DFT (PBEsol) run on TiGeSi [C2/c] finished: shortest interatomic distance = 2.554 Å
DFT (PBE) run on Na5Li3HfO6 [R3, #146] finished: formation energy from the elements = -1.92 eV atom⁻¹
r2SCAN meta-GGA run on Ba2TiVS6 [P-3m1, #164] (remark: doubtful: it includes the strain energy of another functional's geometry) finished: formation energy referenced to the P63/mmc phases of BaTiS3 and BaVS3 = 10.80 meV/atom
DFT-LDA run on ZrTi2N3 [P-3m1, #164], (10-10) facet, 10.6 Å thin film finished: DOS near EF (about ±0.2 eV) = 0.496 states/eV per atom
DFT-LDA run on delta-AuSn [P63/mmc, #194], (11-20) facet, 8.6 Å thin film finished: average nearest-neighbor distance = 2.775 Å, slab thickness between the outermost nuclei = 6.497 Å, shortest interatomic distance = 2.756 Å
SCAN run on In2SiGeO7 [Cm, #8] (remark: doubtful: it includes the strain energy of another functional's geometry) finished: formation energy referenced to the C2/m phases of In2Si2O7 and In2Ge2O7 = 4.403 meV/atom
DFT (PBE) run on TiSiO4 [Cmmm, #65], (010) facet, 9.4 Å thin film finished: ionization potential (IP) = 7.29 eV
r2SCAN meta-GGA run on Ge2Sb2Te5 [Cm, #8], (010) facet, 12.0 Å thin film finished: ionization potential (IP) = 4.62 eV
DFT-LDA run on W2Mo, (001) film, about 14 Å thick, with Ta for the outermost W finished: DOS near EF (about ±0.2 eV) = 0.942 states/eV per atom
MACE-MPA-0 (machine-learned potential) run on Mn3Fe3SbP2 [P-6, #174] finished: Debye temperature ΘD from the average sound velocity = 369.3 K
DFT (PBEsol) run on NiBi2 [C2/m, #12], (001) facet, 16.4 Å thin film finished: workfunction = 4.06 eV
DFT (PBE) run on LuNbO4 [P2/c, #13], (001) facet, 7.8 Å thin film finished: EA = 3.93 eV
HSE06 hybrid DFT run on HfTiO4 [Pc], (010) surface, 5.3 Å film (remark: doubtful: the cells may differ in a second way, such as a distortion that only some of them made, so their differences needn't come from the stated change) finished: calculated lowest direct bandgap = 5.446 eV
DFT (PBE) run on CsCl-type IrGa, (110) facet, 8.7 Å thin film finished: calculated band-gap energy = 0.00 eV
EAM (force field) run on CoCu [C2/m, #12] finished: mean atomic volume = 11.4 A^3/atom
HSE06@PBE run on LiGaS2 [Pmn21, #31], neutral V_{S} center (next to 1 Ga and 3 Li), 32-site supercell finished: calculated widest band gap in the vicinity of the Fermi level = 3.128 eV, calculated ε(lowest unoccupied) − ε(highest occupied) = 3.128 eV [expt.: undoped LiGaS2 (Pna21): band gap = 4.15 eV]
DFT (PBE) run on WAs [P63mc, #186], (10-10) facet, 10.5 Å thin film finished: surface energy per unit area = -0.36 J/m2
DFT (PBEsol) run on Hf3ZrC2Si2 [Pm, #6] finished: DOS near EF (about ±0.4 eV) = 0.283 states/eV per atom
DFT (PBEsol) run on InAl2As3 [P3m1, #156], Si_{Al} center (site 2 of 2), on 1 of 8 sublattice sites finished: cell parameter a = 4.122 Å, unit-cell edge length c = 10.01 Å, mean dopant-site bond length (CN = 4) = 2.444 Å, volumetric strain based on volume per atom = -0.217 %
PBE+D3(BJ) run on anatase-type SnO2 [I41/amd], N substituting for O, 1 in 20 finished: total spin moment per cell = 0.999 Bohr magnetons, largest local magnetic moment (spin contribution) = 0.584 Bohr magnetons
DFT (PBEsol) run on CoPdGe2 [P21, #4], (100) facet, 14.3 Å thin film finished: workfunction = 4.73 eV
DFT (PBEsol) run on GeSb2Se4, As_{Se} center (next to 3 Ge) in a sheet, on 1 of 16 sublattice sites (remark: doubtful: the moment doesn't fit the electron count, so bands are partly filled on this k-mesh) finished: calculated ε(lowest unoccupied) − ε(highest occupied) = 0.000 eV
MACE-MPA-0 (machine-learned potential) run on Ga3PAsSb [P3m1, #156] finished: K0 = 58 GPa
DFT (PBE) run on BiSbSTe2, Pb_{Bi} center in a sheet, on 1 of 4 sublattice sites finished: workfunction = 5.27 eV